Simulation summary

crystal; theory; remark; index of refraction (n) for 633 nm light
amorphous Zn65W20Ga15 oxide; r2SCAN with HSE06's shift; a learned potential made the glass; 1.939
a-Si0.849N0.151:H (27 at.% H, density 2.385 g/cm³); r2SCAN with HSE06's shift; "a learned potential made the glass; this method failed a lab check: refractive index"; 3.349
a-Si0.46C0.3N0.24:H (50 at.% H, density 2.273 g/cm³); r2SCAN with HSE06's shift; "a learned potential made the glass; this method failed a lab check: refractive index"; 2.270
amorphous B65N35 at 2.482 g/cm³; r2SCAN with HSE06's shift; "a learned potential made the glass; this method failed a lab check: refractive index"; 2.573
a-Zn-W-In-O (cation ratio Zn:W:In = 71:20:9); r2SCAN with HSE06's shift; a learned potential made the glass; 2.012
a-SiB1.636C1.091N0.818 (density 2.424 g/cm³); r2SCAN with HSE06's shift; "a learned potential made the glass; this method failed a lab check: refractive index"; 2.819
amorphous Zn78Ga22 oxide; r2SCAN with HSE06's shift; a learned potential made the glass; 1.995
a-Si0.244B0.359N0.397:H (22 at.% H, density 2.561 g/cm³); r2SCAN with HSE06's shift; "a learned potential made the glass; this method failed a lab check: refractive index"; 2.626
a-ITZO (Zn:In:Sn = 64:30:6); r2SCAN with HSE06's shift; a learned potential made the glass; 2.173
a-B0.677C0.323:H (35 at.% H, density 2.160 g/cm³); r2SCAN with HSE06's shift; "a learned potential made the glass; this method failed a lab check: refractive index"; 2.759
amorphous Zn76Hf24 oxide; r2SCAN with HSE06's shift; a learned potential made the glass; 2.005
a-Si0.229B0.257N0.514:H (30 at.% H, density 2.051 g/cm³); r2SCAN with HSE06's shift; "a learned potential made the glass; this method failed a lab check: refractive index"; 1.880
a-In-Mg-O (cation ratio In:Mg = 90:10); r2SCAN with HSE06's shift; a learned potential made the glass; 2.108
amorphous N50Si50 at 2.854 g/cm³; r2SCAN with HSE06's shift; "a learned potential made the glass; this method failed a lab check: refractive index"; 2.472
amorphous Zn70Ge24In6 oxide; r2SCAN with HSE06's shift; a learned potential made the glass; 1.958
amorphous Zn69W20In11 oxide; r2SCAN with HSE06's shift; a learned potential made the glass; 2.033